First-principles data

[MACE-MPA-0 (machine-learned potential)] CdTiCo6C2 in P4/mmm: formation energy per atom = -0.1 eV/atom